1. MoZr3C2N2 (P1, No. 1), neutral Zr(Mo), 32-atom simulation cell: DFT (PBEsol) DOS within ~0.4 eV of EF 0.302 states/eV per atom
2. Zr5CuSb3 (P63/mcm), neutral Sb-on-Cu antisite, 36-atom cell: optPBE-vdW DOS within ~0.4 eV of EF 0.562 states/eV per atom
3. Cd4S3Te (Cm): DFT (PBEsol) hole effective mass (harmonic mean over directions) 0.218 m0, Voigt–Reuss–Hill shear modulus 15.63 GPa, E_VRH 42.74 GPa, Poisson's ratio (Voigt–Reuss–Hill average) 0.367, polycrystalline longitudinal elastic wave velocity vl 3.780 km/s
4. SnPb4S4Se (C2/m, No. 12), neutral V(S) (next to 6 Pb), 30 atoms per supercell, pure elements as reference: r²SCAN+rVV10 formation energy 2.6 eV
5. Cu7Ni3 (C2/m, No. 12), (010) facet, 3.5 Å thick layer: DFT (PBEsol) work function φ 5.0 eV
6. TiTaSb (I4/mmm), (001) surface, 21.4 Å film: BEEF-vdW work function φ 3.7 eV
7. Ir2Rh3 (P21/m), (010) surface, 3.8 Å film: DFT (r2SCAN) work function φ 5.4 eV
8. PbSnSe2 (R-3m), (11-20) surface, 6.4 Å film: PET-OMat-S (machine-learned potential) surface formation energy 0.4 J/m²
9. La5Pb3Se (P63/mcm), neutral Se interstitial, 36-atom cell, from the pure elements: PET-OMAD-S (machine-learned potential) formation energy -1.9 eV
10. Zn5Cd2Te7 (P1, No. 1), Hg(Zn) (site 2 of 5), sublattice concentration 1/10: DFT (r2SCAN) a 4.425 angstrom, unit cell dimension b 7.671 angstrom, lattice parameter c 13.34 angstrom, ⟨dNN⟩ (dopant site, 4-fold coordination) 2.824 angstrom, ΔV_atom/V_atom 1.594 %
11. GaInSb2 (C222, No. 21), neutral V(Ga) (site 2 of 2), 36-atom simulation cell: DFT (r2SCAN) average displacement of first-nearest-neighbor atoms away from the defect site 0.154 angstrom, maximum atomic displacement in the host lattice 0.228 angstrom
12. Sn2La9Mg (P4/mmm, No. 123), neutral Mg(Sn), 24 atoms per supercell, pure elements as reference: hybrid DFT (HSE06) (remark: doubtful: it includes the strain energy of another functional's geometry) formation energy 1.9 eV